Computed values

Within GGA-PBEsol, TiGaP (P-62m) is found to have a near-Fermi-level density of states (DOS, window half-width ≈ 0.2 eV) of 0.703 states/eV per atom.